Simulation summary

[PBE+D3(BJ)] Ga2TeSe (space group P3m1): formation energy = -0.41 eV/atom
[r2SCAN] W3Re (space group Immm), +3% strain applied along the [001] axis: theoretical band gap = 0.00 eV [measured: unstrained W3Re (A15, Pm-3n): band gap = 0 eV (a metal, no gap)]
[r2SCAN] AuSn3 (space group Pm-3m) (remark: doubtful): density of states within about 0.2 eV of the Fermi level = 0.282 states/eV per atom, mean Fermi velocity = 11.62 10⁵ m/s
[PBEsol] Hf3ZrO8 (space group Amm2), -2% uniaxial strain along [001]: volume = 10.8 Å³/atom